DFT results

compound & space group & functional & result \\
\hline
TaMn$_2$Pt & P4/mmm & DFT (r2SCAN) & volume 14.7 Å³/atom \\
Ca$_4$Au$_3$Bi & I4/mmm & DFT (r2SCAN) & resistivity times mean free path along worst axis 19.5 ×10⁻¹⁶ Ω m² \\
CaY$_2$Zn$_4$Si$_4$ & Immm & DFT (r2SCAN) & resistivity times mean free path along worst axis 32.3 ×10⁻¹⁶ Ω m² \\
Ce3Sn & Pm-3m & DFT (r2SCAN) & mean Bader basin volume (Ce) 26.2 Å³; mean Bader basin volume (Sn) 37.1 Å³ \\